With B2GP-PLYP-D3(BJ)//ωB97X-D3(BJ), we obtain for gaseous Pt(PF3)4 (name: tetrakis(trifluorophosphine)platinum) (remark: not checked against measurements) an IP_vert of 9.91 eV, an adiabatic ionisation potential (AIP) of 8.67 eV, an EA (adiabatic) of 0.63 eV and an anion vertical detachment energy of 3.26 eV. Calculations on Ir(Ti) in anatase titania (#141) with r2SCAN with HSE06 band edges (remark: such peaks were too low in GaN) yield a PL peak position for radiative electron capture by the +2 charge state of 1.29 eV. With RPBE-D3//r2SCAN+rVV10, we obtain for SiF2 adsorbed on the hydroxylated monoclinic ZrO2 (-111) surface (4.5 bridging OH/nm²) (molecular adsorption, coverage 0.75 nm⁻²) (remark: not checked against measurements; a bond of the surface opens) an adsorption energy E_ads (negative = exothermic) of -1.53 eV. With HSE06 at r2SCAN's lattice, we obtain for the B(Si)-Si(N) complex in β-silicon nitride (charge state +1, C1 symmetry) an average distance between the defect B atom and 3 neighboring N atoms of 1.524 Å. With r2SCAN+rVV10, we obtain for unsupported single-layer h-BN containing one B monovacancy (V_B) with a single Cl atom on it a zero-point correction to the barrier to pass through the sheet from where it lands of 0.01 eV. With HSE06 ΔSCF on r2SCAN+rVV10 geometries, we obtain for an N atom (in C12H34HfN4; bonded to H, 2 C and Hf; donating an H bond to O; N-C 1.48 to 1.49 Å, N-Hf 2.41 Å) of reacted Hf(NEtMe)4 (turned into C12H34HfN4 (with H2 from the slab, on O)) on α-cristobalite SiO2(101) with 4.9 single silanols per nm² (coverage 0.61 per nm²) (remark: not checked against measurements; other products may be lower) a N 1s core-level shift relative to N bonded to 2 C and one Hf in gas-phase Hf(NEtMe)4 of 3.00 eV. Calculations on gaseous ZnMe(NiPr2) (name: (diisopropylamido)(methyl)zinc) with binary-encounter-Bethe (BEB) theory on Hartree-Fock orbitals with an ωB97M-V threshold (remark: not checked against measurements) yield a total electron impact ionisation cross-section at 8 eV of 0.155 Å², a total electron impact ionisation cross-section at 10 eV of 0.600 Å², a total electron impact ionisation cross-section at 12 eV of 1.19 Å², a total electron impact ionisation cross-section at 15 eV of 3.03 Å², a total electron impact ionisation cross-section at 20 eV of 8.11 Å² and a total electron impact ionisation cross-section at 30 eV of 15.7 Å². With r2SCAN+rVV10, we obtain for a neutral N atom on Si's site in hydrogen-terminated Si(110) surface (1.25 nm² simulation cell) (remark: this method missed its lab check; includes a rearrangement of the surface) a ΔE_seg(L6→L1, the top layer), negative for favourable segregation of -1.16 eV, a ΔE_seg from layer 6 to layer 2, negative when the atom prefers layer 2 of -0.41 eV, a total-energy difference E_3rd layer − E_6th layer of 0.01 eV and a segregation energy from the sixth to the fourth atomic layer, negative if favourable of -0.01 eV. With scalar-relativistic MP2, we obtain for an isolated pair of neutral Tl and Bi atoms (lowest electronic state found, classical scattering by the repulsive part of the potential, by centre-of-mass energy) (remark: not checked against measurements) a momentum-transport cross section for collisions at 100 eV of 6.32 Å² and a momentum-transport cross section for collisions at 300 eV of 4.28 Å². Calculations on gaseous AsF2Cl (name: chlorodifluoroarsine) with ωB97X-D3(BJ) yield a centre-to-ligand As–F distance of 1.723 Å, an arsenic–chlorine distance of 2.148 Å, a min ∠Cl-As-F of 97 degrees, a largest ∠Cl–As–F of 98 degrees and a fluorine–arsenic–fluorine angle of 95 degrees. With r2SCAN+rVV10//rev-vdW-DF2, we obtain for SiH4 on Mo(110) with 2.7 preadsorbed N(CH3)2 per nm² (periodic surface cell of 1.12 square nanometres) (remark: the same calculation in rev-vdW-DF2 missed its lab check on clean surfaces; the layer rearranges into a higher form than its reference, and a lower one may exist; an adsorbed state may be short-lived; it may split as it lands) an E_ads (negative if bound) of -2.67 eV and an adsorption energy relative to that on the clean surface (positive = destabilized) of 0.11 eV. With HSE06 on r2SCAN geometries, we obtain for an O atom (bonded to 2 In and 1 Ga; 2.83 Å from the defect) at an O vacancy holding two H (charge 0; as two H on metals; the missing O was bonded to 3 In; nearest metals In at 1.7 Å, In at 2.3 Å, In at 2.3 Å, In at 3.1 Å and In at 3.6 Å) in amorphous indium gallium zinc oxide with an atomic ratio of In:Ga:Zn = 10:1:1 (remark: such values missed their lab check; a learned potential made the glass) a C_Q(¹⁷O) of 6.55 MHz.